Crystal & Symmetry & System & Theory & Seebeck coefficient at 600 K (doping 1e+18 per cm³) [μV/K] & Seebeck coefficient at 600 K (doping 1e+19 per cm³) [μV/K] & Seebeck coefficient at 600 K (doping 1e+20 per cm³) [μV/K] & Seebeck coefficient at 600 K (doping 1e+21 per cm³) [μV/K] \\
\hline
LaF3 & Pmmn & holes & r2SCAN+SOC & 804 & 606 & 409 & 222 \\